Compound & System & Functional & Remark & Electron injection barrier at the electrode from which the polarization points away [eV] & Φ$_{n}$ (P pointing toward the interface) [eV] & φ$_{Bp}$ at the interface where P points from the electrode into the film [eV] & φ$_{Bp}$ at the interface where P points from the film into the electrode [eV] \\
\hline
a shorted capacitor of polar (Pca21) Hf0.5Zr0.5O2 (001) between Ti-ended TiN(111) electrodes & 8 cation planes thick, ordered alloy, rock-salt TiN strained to fit the film, abrupt single-domain model, polarization counted from cubic fluorite, with W in place of all the outermost cations and 1 O added for each outermost cation at its top interface, polarized toward the top interface & LDA on r²SCAN+rVV10 geometries & the same calculation in HSE06 missed its lab check; sensitive to spin & 0.85 & 2.00 & 3.20 & 2.05 \\
shorted FeCAP made of (001)-oriented Pca21 Hf$_{0.5}$Zr$_{0.5}$O$_{2}$ and (111)-oriented, tantalum-terminated TaN electrodes & 8 cation planes thick, ordered alloy, rock-salt TaN strained to fit the film, abrupt single-domain model, polarization counted from cubic fluorite, with 1 O added for each outermost cation at its top interface, polarized away from the top interface & TASK on r²SCAN+rVV10 geometries & the same calculation in HSE06 missed its lab check & 1.14 & 2.14 & 4.22 & 3.22 \\
short-circuited Mo(110)/Pca2_1-Hf$_{0.5}$Zr$_{0.5}$O$_{2}$(001)/Mo(110) heterostructure & thickness 8 cation planes, ordered alloy, bcc Mo electrodes strained onto the film, abrupt single-domain, P with respect to cubic fluorite, top interface with its first electrode layer replaced by Ru, P directed toward the top & r²SCAN+rVV10 & the same calculation in HSE06 missed its lab check; an electrode reconstructed & 1.73 & 2.59 & 2.90 & 2.04 \\
short-circuited Mo(110)/Pca2_1-HfO$_{2}$(001)/Mo(110) heterostructure & 8 cation planes thick, bcc Mo strained to fit the film, abrupt single-domain model, polarization counted from cubic fluorite, with 1/2 O added for each outermost cation at its top interface, polarized toward the top interface & PBEsol on r²SCAN+rVV10 geometries & the same calculation in HSE06 missed its lab check & 1.57 & 1.43 & 2.80 & 2.93 \\
a shorted capacitor of polar (Pca21) Hf0.5Zr0.5O2 (001) between W(110) electrodes & 8 cation planes thick, ordered alloy, bcc W strained to fit the film, abrupt single-domain model, polarization counted from cubic fluorite, with Ta in place of the metal of the electrode's first plane at its top interface, polarized toward the top interface & r²SCAN+rVV10 & the same calculation in HSE06 missed its lab check & 1.50 & 1.41 & 3.11 & 3.20 \\
wurtzite-phase Al$_{0.67}$Sc$_{0.33}$N(0001) layer between two platinum (111) contacts held at the same potential & 8 cation planes, ordered alloy with zigzag chains of the minority cation, fcc Pt strained to the film, abrupt single-domain model, first metal plane of the top electrode replaced by W, polarization pointing away from the top interface & PBEsol with a finer k-mesh on r²SCAN+rVV10 geometries & the same calculation in HSE06 missed its lab check & 0.50 & 1.95 & 2.43 & 0.98 \\
Pt(111)/Pca2_1-Hf$_{0.5}$Zr$_{0.5}$O$_{2}$(111)/Pt(111) junction in short circuit & 6 cation planes thick, ordered alloy, fcc Pt strained to fit the film, abrupt single-domain model, polarization counted from cubic fluorite, with 1/2 O removed and 1/2 N added for each outermost cation at its top interface, polarized away from the top interface & TASK on r²SCAN+rVV10 geometries & the same calculation in HSE06 missed its lab check & 2.44 & 2.75 & 2.89 & 2.58 \\
a shorted capacitor of polar (Pca21) Hf0.5Zr0.5O2 (001) between RuAl(110) electrodes & 8 cation planes thick, ordered alloy, CsCl-type RuAl strained to fit the film, abrupt single-domain model, polarization counted from cubic fluorite, with 1 O added for each outermost cation at its top interface, polarized away from the top interface & RPBE on r²SCAN+rVV10 geometries & the same calculation in HSE06 missed its lab check; an electrode reconstructed & 1.50 & 1.58 & 2.67 & 2.59 \\